First-principles data

derived from the RPA on formation and cohesion (on r2SCAN's orbitals) run on tetragonal AlInSi2S6 [I4/mcm] finished: formation energy per S atom by the RPA = -1.46 eV